DFT results

Task: estimate the r2SCAN result for Ho2OSeF2 [P63/m].
Answer: phonon cutoff frequency 555 cm^-1, average phonon frequency 242 cm^-1, ΘD from the first moment of the phonon DOS 465 K, maximum phonon gap width Δω_max 10 cm^-1, zero-point vibrational energy (ZPVE) 45.0 meV per atom and isochoric specific heat capacity (298 K) 0.283 J g⁻¹ K⁻¹

Task: estimate the r2SCAN result for PtGeS [No. 29].
Answer: phonon cutoff frequency 369 cm^-1, average phonon frequency 222 cm^-1, ΘD from the first moment of the phonon DOS 425 K, maximum phonon gap width Δω_max 17 cm^-1, zero-point vibrational energy (ZPVE) 41.2 meV per atom and isochoric specific heat capacity (298 K) 0.224 J g⁻¹ K⁻¹

Task: estimate the r2SCAN result for half-Heusler ZrPdPb [No. 216].
Answer: phonon cutoff frequency 201 cm^-1, highest zone-centre LO frequency 201 cm^-1, average phonon frequency 135 cm^-1, ΘD from the first moment of the phonon DOS 260 K, maximum phonon gap width Δω_max 25 cm^-1 and zero-point vibrational energy (ZPVE) 25.2 meV per atom

Task: estimate the r2SCAN result for NbP₂O₇ [No. 4].
Answer: phonon cutoff frequency 1245 cm^-1, highest zone-centre LO frequency 1245 cm^-1, average phonon frequency 515 cm^-1, ΘD from the first moment of the phonon DOS 987 K, maximum phonon gap width Δω_max 138 cm^-1 and zero-point vibrational energy (ZPVE) 95.7 meV per atom

Q: What does r2SCAN give for RbZn₄P₃ [No. 123]?
A: The phonon cutoff frequency is 326 cm^-1, the average phonon frequency is 164 cm^-1, the ΘD from the first moment of the phonon DOS is 315 K, the maximum phonon gap width Δω_max is 0 cm^-1, the zero-point vibrational energy (ZPVE) is 30.5 meV per atom and the isochoric specific heat capacity (298 K) is 0.424 J g⁻¹ K⁻¹.

Q: What does r2SCAN+rVV10 give for Sn₇Te₁₀ [No. 166]?
A: The phonon cutoff frequency is 169 cm^-1, the average phonon frequency is 91 cm^-1, the ΘD from the first moment of the phonon DOS is 175 K, the maximum phonon gap width Δω_max is 0 cm^-1, the zero-point vibrational energy (ZPVE) is 17.0 meV per atom and the isochoric specific heat capacity (298 K) is 0.198 J g⁻¹ K⁻¹.

Q: What does r2SCAN+rVV10 give for BiInSeS₂ [No. 11]?
A: The phonon cutoff frequency is 301 cm^-1.

Q: What does r2SCAN+U give for CaCu3Co4O12 [Im-3] (remark: may be too low, without LO-TO splitting)?
A: The phonon cutoff frequency is 701 cm^-1.

Q: What does r2SCAN give for zircon-type TbAsO₄?
A: The phonon cutoff frequency is 941 cm^-1, the highest zone-centre LO frequency is 935 cm^-1, the average phonon frequency is 389 cm^-1, the ΘD from the first moment of the phonon DOS is 746 K, the maximum phonon gap width Δω_max is 261 cm^-1 and the zero-point vibrational energy (ZPVE) is 72.4 meV per atom.

Task: estimate the r2SCAN+rVV10 result for ordered SrTe₀.₈Se₀.₂ [No. 139].
Answer: phonon cutoff frequency 186 cm^-1, highest zone-centre LO frequency 186 cm^-1, average phonon frequency 101 cm^-1, ΘD from the first moment of the phonon DOS 194 K, maximum phonon gap width Δω_max 0 cm^-1 and zero-point vibrational energy (ZPVE) 18.8 meV per atom

Task: estimate the r2SCAN result for RuSn2 [I4/mcm].
Answer: phonon cutoff frequency 229 cm^-1, average phonon frequency 126 cm^-1, ΘD from the first moment of the phonon DOS 242 K, maximum phonon gap width Δω_max 0 cm^-1, zero-point vibrational energy (ZPVE) 23.5 meV per atom and isochoric specific heat capacity (298 K) 0.214 J g⁻¹ K⁻¹

Task: estimate the r2SCAN result for IrAl₃ [No. 194].
Answer: phonon cutoff frequency 464 cm^-1, average phonon frequency 246 cm^-1, ΘD from the first moment of the phonon DOS 473 K, maximum phonon gap width Δω_max 11 cm^-1, zero-point vibrational energy (ZPVE) 45.8 meV per atom and isochoric specific heat capacity (298 K) 0.319 J g⁻¹ K⁻¹

Task: estimate the r2SCAN result for LiNdGeO₄ [No. 60].
Answer: phonon cutoff frequency 836 cm^-1, highest zone-centre LO frequency 836 cm^-1, average phonon frequency 374 cm^-1, ΘD from the first moment of the phonon DOS 717 K, maximum phonon gap width Δω_max 125 cm^-1 and zero-point vibrational energy (ZPVE) 69.5 meV per atom

Q: What does r2SCAN give for Li₂EuGeS₄ [No. 121]?
A: The phonon cutoff frequency is 444 cm^-1, the highest zone-centre LO frequency is 444 cm^-1, the average phonon frequency is 231 cm^-1, the ΘD from the first moment of the phonon DOS is 442 K, the maximum phonon gap width Δω_max is 72 cm^-1 and the zero-point vibrational energy (ZPVE) is 42.9 meV per atom.

Q: What does r2SCAN give for BaAuF₆ [No. 2]?
A: The phonon cutoff frequency is 614 cm^-1, the highest zone-centre LO frequency is 612 cm^-1, the average phonon frequency is 243 cm^-1, the ΘD from the first moment of the phonon DOS is 466 K, the maximum phonon gap width Δω_max is 88 cm^-1 and the zero-point vibrational energy (ZPVE) is 45.2 meV per atom.

Q: What does r2SCAN give for Tl₂P₂S₆ [No. 71]?
A: The phonon cutoff frequency is 669 cm^-1, the highest zone-centre LO frequency is 669 cm^-1, the average phonon frequency is 221 cm^-1, the ΘD from the first moment of the phonon DOS is 424 K, the maximum phonon gap width Δω_max is 100 cm^-1 and the zero-point vibrational energy (ZPVE) is 41.1 meV per atom.

Q: What does r2SCAN give for La3Bi5O12 [I-43m]?
A: The phonon cutoff frequency is 646 cm^-1, the highest zone-centre LO frequency is 631 cm^-1, the average phonon frequency is 266 cm^-1, the ΘD from the first moment of the phonon DOS is 510 K, the maximum phonon gap width Δω_max is 16 cm^-1 and the zero-point vibrational energy (ZPVE) is 49.4 meV per atom.

Task: estimate the r2SCAN+rVV10 result for CrSe2 [P-3m1].
Answer: phonon cutoff frequency 269 cm^-1, average phonon frequency 157 cm^-1, ΘD from the first moment of the phonon DOS 300 K, maximum phonon gap width Δω_max 18 cm^-1, zero-point vibrational energy (ZPVE) 29.1 meV per atom and isochoric specific heat capacity (298 K) 0.337 J g⁻¹ K⁻¹

Q: What does r2SCAN+rVV10 give for C₇H₉N [No. 43] (remark: has imaginary modes)?
A: The phonon cutoff frequency is 3166 cm^-1.

Q: What does r2SCAN give for BaSO₄ [No. 62]?
A: The phonon cutoff frequency is 1236 cm^-1, the highest zone-centre LO frequency is 1236 cm^-1, the average phonon frequency is 457 cm^-1, the ΘD from the first moment of the phonon DOS is 877 K, the maximum phonon gap width Δω_max is 338 cm^-1 and the zero-point vibrational energy (ZPVE) is 85.0 meV per atom.

Q: What does r2SCAN give for Cu₂CoSn₃S₈ [No. 166] (remark: has imaginary modes; may be too low, without LO-TO splitting)?
A: The phonon cutoff frequency is 369 cm^-1.

Q: What does r2SCAN+rVV10 give for Co(C₂H₈N₂)(C₂O₄) [No. 2]?
A: The phonon cutoff frequency is 3474 cm^-1, the highest zone-centre LO frequency is 3474 cm^-1, the average phonon frequency is 1112 cm^-1, the ΘD from the first moment of the phonon DOS is 2132 K, the maximum phonon gap width Δω_max is 1338 cm^-1 and the zero-point vibrational energy (ZPVE) is 206.7 meV per atom.

Task: estimate the r2SCAN result for NdN [Fm-3m] (remark: has imaginary modes; may be too low, without LO-TO splitting).
Answer: phonon cutoff frequency 540 cm^-1

Q: What does r2SCAN give for Ca₃Ir₄Si₄ [No. 217]?
A: The phonon cutoff frequency is 506 cm^-1, the average phonon frequency is 212 cm^-1, the ΘD from the first moment of the phonon DOS is 408 K, the maximum phonon gap width Δω_max is 120 cm^-1, the zero-point vibrational energy (ZPVE) is 39.5 meV per atom and the isochoric specific heat capacity (298 K) is 0.246 J g⁻¹ K⁻¹.